## aqueous [Sr(HSO4)(H2O)7]⁺, square antiprismatic, singlet, ligand bound by 1 sulfuryl O, protonated at sulfuryl O; ligand, in any protonation state: sulfate
ωB97M-V/SMD//B3LYP-D4 with no outer waters results
WBO(Sr–O, ligand sulfuryl): 0.06
smallest WBI between Sr and a coordinated water molecule: 0.04
WBI_max(Sr–OH₂): 0.05